formula & case & theory & remark & surface stress along the 5.12 Å cell edge (tensile positive) [N/m] & surface stress in the in-plane direction orthogonal to the 5.12 Å edge of the surface cell (positive values tensile) [N/m] & absolute off-diagonal component of the surface stress tensor, with one axis along the 5.12 Å cell edge [N/m] \\
\hline
6-cation-layer brookite TiO$_2$(100) slab in vacuum & indices referred to a 9.2 × 5.4 × 5.1 Å cell, 1 × (2 N substituting for 3 O) per 28 Å² surface cell on each side & r2SCAN+rVV10 & not checked against measurements & 3.61 & 4.63 & 1.63 \\